{"compound": "Fr2KRuF6", "space_group": "Fm-3m", "method": "r2SCAN shifted to the HSE06 gap", "absorption coefficient at 589 nm from direct transitions [per μm]": 0.00, "ideal solar cell efficiency for a 0.5 μm thick absorber with direct absorption only [%]": 0.1}
{"compound": "Zr3Pt3Sb4", "space_group": "I-43d", "method": "r2SCAN shifted to the HSE06 gap", "absorption coefficient at 589 nm from direct transitions [per μm]": 64, "ideal solar cell efficiency for a 0.5 μm thick absorber with direct absorption only [%]": 24.7}
{"compound": "Ca2Si (dicalcium silicide)", "space_group": "Fm-3m", "method": "r2SCAN shifted to the HSE06 gap", "absorption coefficient at 589 nm from direct transitions [per μm]": 20, "ideal solar cell efficiency for a 0.5 μm thick absorber with direct absorption only [%]": 30.1}
{"compound": "NbRhCuGa", "space_group": "F-43m", "method": "r2SCAN shifted to the HSE06 gap", "absorption coefficient at 589 nm from direct transitions [per μm]": 100, "ideal solar cell efficiency for a 0.5 μm thick absorber with direct absorption only [%]": 7.8}